DFT results

| Compound | Space group | Functional | Result |
|---|---|---|---|
| Sc8Ge3Te4Se | R-3m | r2SCAN meta-GGA | interband ε2 (0.5 eV) 2.8; interband ε2 (0.75 eV) 2.8; interband ε2 (1 eV) 7.0; interband ε2 (1.25 eV) 11; interband ε2 (1.5 eV) 13; interband ε2 (2 eV) 13 |
| La₂PdPt₃Zn₄ intermetallic | P4̄m2 | r2SCAN meta-GGA | interband ε2 (0.5 eV) 83; interband ε2 (0.75 eV) 65; interband ε2 (1 eV) 39; interband ε2 (1.25 eV) 26; interband ε2 (1.5 eV) 20; interband ε2 (2 eV) 12 |
| EuMn2O8 | P-3m1 | r²SCAN+rVV10 | interband ε2 (3 eV) 6.0; interband ε2 (5 eV) 4.0 |
| TiAgAl intermetallic | Imma | r2SCAN meta-GGA | interband ε2 (3 eV) 9.4; interband ε2 (5 eV) 13 |
| Sc4CNS2 | P-3m1 | r2SCAN meta-GGA | interband ε2 (0.5 eV) 10; interband ε2 (0.75 eV) 2.7; interband ε2 (1 eV) 0.01; interband ε2 (1.25 eV) 0.06; interband ε2 (1.5 eV) 1.4; interband ε2 (2 eV) 7.2 |
| copper gold antimonide CuAuSb₃ | P6̄c2 | r2SCAN meta-GGA | interband ε2 (3 eV) 13; interband ε2 (5 eV) 4.9 |
| Hf₂ZrZn₆ intermetallic | P6/mmm | r2SCAN meta-GGA | interband ε2 (3 eV) 10; interband ε2 (5 eV) 13 |
| Sc₈AsP₃Te₃ | R3̄m | r2SCAN meta-GGA | interband ε2 (0.5 eV) 29; interband ε2 (0.75 eV) 12; interband ε2 (1 eV) 8.4; interband ε2 (1.25 eV) 7.7; interband ε2 (1.5 eV) 6.8; interband ε2 (2 eV) 7.3 |
| Ir4CuAl5 | P4/mmm | r2SCAN meta-GGA | interband ε2 (0.5 eV) 34; interband ε2 (0.75 eV) 34; interband ε2 (1 eV) 31; interband ε2 (1.25 eV) 32; interband ε2 (1.5 eV) 30; interband ε2 (2 eV) 17 |
| MgPd3 | Pmmn | r2SCAN meta-GGA | interband ε2 (3 eV) 11; interband ε2 (5 eV) 5.4 |
| Ti₂Ta intermetallic | P6/mmm | r2SCAN meta-GGA | interband ε2 (0.5 eV) 71; interband ε2 (0.75 eV) 44; interband ε2 (1 eV) 40; interband ε2 (1.25 eV) 27; interband ε2 (1.5 eV) 23; interband ε2 (2 eV) 32 |
| Y2Ir2In | C2/c | r2SCAN meta-GGA | interband ε2 (0.5 eV) 50; interband ε2 (0.75 eV) 33; interband ε2 (1 eV) 27; interband ε2 (1.25 eV) 23; interband ε2 (1.5 eV) 21; interband ε2 (2 eV) 19 |
| VNi₆Ga intermetallic | P4/mmm | r2SCAN meta-GGA | interband ε2 (3 eV) 15; interband ε2 (5 eV) 6.0 |
| lanthanum rhodium palladium silicide La₂RhPd₃Si₄ | P4̄m2 | r2SCAN meta-GGA | interband ε2 (3 eV) 8.4; interband ε2 (5 eV) 7.6 |
| Sr₂IrGa intermetallic | R3m | r²SCAN+rVV10 | interband ε2 (0.5 eV) 87; interband ε2 (0.75 eV) 33; interband ε2 (1 eV) 13; interband ε2 (1.25 eV) 8.0; interband ε2 (1.5 eV) 5.8; interband ε2 (2 eV) 10 |
| Ta5Mo4Au | P4/mmm | r2SCAN meta-GGA | interband ε2 (3 eV) 19; interband ε2 (5 eV) 16 |
| InGa₅ intermetallic | Cmmm | r2SCAN meta-GGA | interband ε2 (3 eV) 5.0; interband ε2 (5 eV) 1.0 |
| Sr₂Zn₂Ga intermetallic | C2/c | r2SCAN meta-GGA | interband ε2 (3 eV) 7.9; interband ε2 (5 eV) 4.3 |
| Ti₃Pd₂In₂ intermetallic | R3̄m | r2SCAN meta-GGA | interband ε2 (3 eV) 15; interband ε2 (5 eV) 10 |
| Ta5W4Mo | P4/mmm | r2SCAN meta-GGA | interband ε2 (0.5 eV) 25; interband ε2 (0.75 eV) 22; interband ε2 (1 eV) 22; interband ε2 (1.25 eV) 23; interband ε2 (1.5 eV) 23; interband ε2 (2 eV) 14 |
| La₃Au₃Zn₈ intermetallic | Immm | r2SCAN meta-GGA | interband ε2 (0.5 eV) 88; interband ε2 (0.75 eV) 71; interband ε2 (1 eV) 49; interband ε2 (1.25 eV) 34; interband ε2 (1.5 eV) 24; interband ε2 (2 eV) 20 |
| Sr₂PdIn₃ intermetallic | Cm | r2SCAN meta-GGA | interband ε2 (0.5 eV) 38; interband ε2 (0.75 eV) 55; interband ε2 (1 eV) 37; interband ε2 (1.25 eV) 28; interband ε2 (1.5 eV) 25; interband ε2 (2 eV) 21 |
| Y₃RuIr₂In₂Sn | Amm2 | r2SCAN meta-GGA | interband ε2 (3 eV) 13; interband ε2 (5 eV) 8.3 |
| Ta₃Pd₂ intermetallic | I4/mmm | r2SCAN meta-GGA | interband ε2 (0.5 eV) 51; interband ε2 (0.75 eV) 47; interband ε2 (1 eV) 33; interband ε2 (1.25 eV) 26; interband ε2 (1.5 eV) 17; interband ε2 (2 eV) 18 |
| ZrMn₃Rh₄ intermetallic | Im3̄m | r2SCAN meta-GGA | interband ε2 (0.5 eV) 38; interband ε2 (0.75 eV) 21; interband ε2 (1 eV) 28; interband ε2 (1.25 eV) 39; interband ε2 (1.5 eV) 28; interband ε2 (2 eV) 19 |
| Mg₅ZnAl₂ intermetallic | Cmcm | r2SCAN meta-GGA | interband ε2 (0.5 eV) 236; interband ε2 (0.75 eV) 114; interband ε2 (1 eV) 71; interband ε2 (1.25 eV) 49; interband ε2 (1.5 eV) 29; interband ε2 (2 eV) 13 |
| Hf4C3N | Pm-3m | r2SCAN meta-GGA | interband ε2 (0.5 eV) 18; interband ε2 (0.75 eV) 17; interband ε2 (1 eV) 11; interband ε2 (1.25 eV) 7.6; interband ε2 (1.5 eV) 7.6; interband ε2 (2 eV) 8.4 |
| yttrium copper silicide Y₂CuSi₃ | Fmmm | r2SCAN meta-GGA | interband ε2 (0.5 eV) 45; interband ε2 (0.75 eV) 15; interband ε2 (1 eV) 12; interband ε2 (1.25 eV) 16; interband ε2 (1.5 eV) 20; interband ε2 (2 eV) 27 |
| Zr3Ru5B2 | P4/mbm | r2SCAN meta-GGA | interband ε2 (0.5 eV) 56; interband ε2 (0.75 eV) 36; interband ε2 (1 eV) 23; interband ε2 (1.25 eV) 17; interband ε2 (1.5 eV) 16; interband ε2 (2 eV) 22 |
| HfAu₄ intermetallic | I4/m | r2SCAN meta-GGA | interband ε2 (3 eV) 18; interband ε2 (5 eV) 8.9 |
| magnesium antimonide Mg₂Sb | C2/m | r2SCAN meta-GGA | interband ε2 (3 eV) 17; interband ε2 (5 eV) 6.2 |
| strontium palladium phosphide SrPd₈P₂ | C2/m | r2SCAN meta-GGA | interband ε2 (0.5 eV) 65; interband ε2 (0.75 eV) 46; interband ε2 (1 eV) 37; interband ε2 (1.25 eV) 29; interband ε2 (1.5 eV) 24; interband ε2 (2 eV) 18 |